Calculated properties

compound  symmetry  system  functional  remark  result
strontium fluorotitanate (SrTiF6)  #166  (11-20)-oriented surface, slab thickness = 3.6 Å  HISS  -  ionization potential 11.7 eV
YTe2  #12  -  DFT (PBEsol)  -  volume 29 Å³ per atom
NiIn2  #70  (010)-oriented surface, slab thickness = 4.7 Å  DFT (PBEsol)  -  density of states within about 0.2 eV of the Fermi level 0.720 states/eV per atom
Au2Zn2In  #127  -  PET-OMat-S (machine-learned potential)  -  lowest optical phonon at the zone centre (negative if imaginary) -47.87 cm⁻¹
Sr3V2AsO7  #8  intermediate defect pair  DFT (r2SCAN)  -  net spin moment of the cell 2 μB; largest spin moment on one atom 0.517 μB
Zr8C3N5  Cm  neutral N vacancy (site 4 of 5), 48-atom cell, from the pure elements  DFT (LDA)  doubtful: it includes the strain energy of another functional's geometry  defect formation energy 3.6 eV
KBaSb  P63/mmc  (11-20) surface, 6.0 Å film  DFT (PBEsol)  -  ionization potential 2.4 eV
Ti2RhPtCuAgAl2  I-4  -  hybrid DFT (HSE06)  -  energy of formation -0.7 eV per atom
BaSrSnO4  #36  -  DFT (LDA)  -  hole mass (harmonic mean over directions) 2.117 m_e
manganese disulphide (MnS2)  #166  freestanding sheet, 2 monolayers  vdW-DF2  -  net moment 1.0 μB per atom
Zr3Ni4Bi2Sb2  #42  zirconium-site vanadium (site 2 of 2), sublattice concentration 1/9  vdW-DF-C09  -  calculated widest gap near the Fermi level 0.383 eV; calculated gap between filled and empty levels 0.000 eV
RhNiCuZn  F-43m  (110) surface, 10.2 Å film  DFT (r2SCAN)  doubtful: the cells may be in different spin or electronic states, so their differences needn't come from the stated change  work function 4.9 eV
TaPd  #123  (110)-oriented surface, slab thickness = 7.9 Å  LDA (VWN)  doubtful: it includes the strain energy of another functional's geometry  surface energy 2.8 J/m²
TlHgCl3  #62  (010)-oriented surface, slab thickness = 6.4 Å  HISS  -  electron affinity 3.1 eV
Cr2Al3  #213  (110)-oriented surface, slab thickness = 9.1 Å  DFT (r2SCAN)  -  mean distance to the nearest neighbour 2.393 Å; distance between the film's outermost nuclei 8.254 Å; shortest distance between two atoms 1.754 Å
Cd2OS  #62  neutral sulfur vacancy, periodic cell with 32 atoms  DFT (r2SCAN)  -  mean outward shift of the defect site's first shell of neighbours -0.087 Å; largest shift of a host atom 0.508 Å
NbPdSi  Pnma  (110) surface, 9.7 Å film  optB88-vdW  -  calculated band gap 0.0 eV
beryllium dihydride (BeH2)  #122  (110)-oriented surface, slab thickness = 11.1 Å  hybrid DFT (HSE06)  -  distance between the film's outermost nuclei 10.67 Å; shortest distance between two atoms 1.345 Å
Ni3GeS4  #121  nickel-site antimony (site 1 of 2), sublattice concentration 1/12  rev-vdW-DF2  -  density of states within about 0.4 eV of the Fermi level 0.703 states/eV per atom
Ba8Ga3FeSe4  #8  -  DFT (r2SCAN)  -  density 4.715 g/cm³; mean distance to the nearest neighbour 3.104 Å; lattice constant a 9.562 Å; lattice constant b 9.189 Å; lattice constant c 13.68 Å; β of the conventional cell 100.1 °
Cs2KNiF6  Fm-3m  Ba substituting for Cs, 1 in 8  DFT (PBEsol)  doubtful  substitution energy -3.6 eV
La3CuAl3Si2  #189  -  TPSS  -  density of states within about 0.4 eV of the Fermi level 0.467 states/eV per atom
ZrSnSe4  Pmn21  sheet, 1 layer  TM  -  density of states within about 0.2 eV of the Fermi level 0.187 states/eV per atom
La2Pt2Si3Ge  #38  -  PET-OMat-S (machine-learned potential)  -  transverse speed of sound in a polycrystal 2.514 km/s; elastic Debye temperature 306.8 K
TaW5Mo2  #139  neutral tantalum vacancy, 32 atoms per supercell, pure elements as reference  hybrid DFT (HSE06)  doubtful: it includes the strain energy of another functional's geometry  defect formation energy 5.3 eV
CaSnO3  R-3  (11-20) surface, 11.0 Å film  DFT (r2SCAN)  -  electron affinity 3.6 eV
hafnium(IV) sulfide (HfS2)  #166  freestanding sheet, 4 monolayers  HSE06+D3  -  mean electron mass 0.42 electron masses
MgY4Zn2Al  #166  -  DFT (PBEsol)  -  density of states within about 0.2 eV of the Fermi level 1.012 states/eV per atom; shear modulus (Hill average) 31.18 GPa; Young's modulus (Hill average) 79.57 GPa; elastic constant C11 114.4 GPa; elastic constant C12 38.87 GPa; elastic constant C13 24.88 GPa
Ti5Co4Al  #123  (110)-oriented surface, slab thickness = 6.1 Å  DFT (PBEsol)  -  density of states within about 0.2 eV of the Fermi level 0.763 states/eV per atom; largest spin moment on one atom 0.000 μB
MoCoNi2  #139  neutral hydrogen interstitial, 36 atoms per supercell, pure elements as reference  r²SCAN+rVV10  doubtful: it includes the strain energy of another functional's geometry  defect formation energy 0.0 eV
VPtB  #63  (001)-oriented surface, slab thickness = 10.2 Å  SevenNet-0 (machine-learned potential)  -  surface energy 2.5 J/m²
IrAl3  #62  (010)-oriented surface, slab thickness = 11.5 Å  DFT (PBEsol)  -  density of states within about 0.2 eV of the Fermi level 0.350 states/eV per atom